First-principles data

Ga2Ti6C (Fm-3m, #225) | PBEsol | volume: 15 Å³/atom
GaCoRuTa (P4/nmm, #129) | PBEsol+DMFT | long-time d-shell moment in the paramagnet (maximum over sites): 0.260 μB | maximum instantaneous local moment of a d shell: 1.462 μB | quasi-particle mass in units of the bare band mass: 1.378
ZrW2MoSe3S5 (Pm) | r²SCAN+D3(BJ) | volume: 20 Å³/atom
C3H12GaN (R3m), at 2 GPa | PET-MAD-S 1.6+D3(BJ) (machine-learned potential) | minimum optical phonon frequency ω_min at the Γ point (imaginary modes negative): -134.0 cm^-1
Al2SnZnMg (I4mm, #107) | PET-OMAD-S (machine-learned potential) | minimum optical phonon frequency ω_min at the Γ point (imaginary modes negative): 50.05 cm^-1
InAlZnS2Te2 (C2, #5) | mBJ (remark: doubtful) | hole conductivity effective mass (directional harmonic mean): 0.616 m_e
C4H6N4O3S2 (P-1), -0.5% biaxial strain in the (100) plane | mBEEF | theoretical Eg: 3.7 eV
AlNi5As (P4/mmm, #123) | PBEsol | volume: 12 Å³/atom
titanite-type CaGe2O5 (C2/c), at 4 GPa | PBEsol | theoretical Eg: 2.9 eV
lanthanum scandate (R-3c, #167) | PBEsol | me*: 1.10 m_e
indium(III) sulfide (Cc, #9) | r²SCAN | me*: 0.24 m_e
V2MoCrN4 (P-6m2), on the lattice of Ta2MoCrN4 | HSE06 | theoretical Eg: 0.0 eV
Au5Co2Si (Pbam, #55) | r²SCAN | E_f: 0.1 eV/atom
Ag2Ba3P4 (C2/m, #12) | optPBE-vdW | E_f: -0.8 eV/atom
Al4CuNiCo2 (Amm2, #38) | PET-OMat-S (machine-learned potential) (remark: without LO-TO splitting) | highest optical phonon frequency at Γ: 368 cm^-1
In8CuAuNi2 (P422, #89) | PET-OMat-S (machine-learned potential) | Hill-averaged shear modulus GH: 13.79 GPa | VRH-averaged elastic modulus E: 38.76 GPa | elastic stiffness constant C11: 96.24 GPa | elastic stiffness constant C12: 50.23 GPa | elastic stiffness constant C13: 55.95 GPa | elastic stiffness constant C33: 97.98 GPa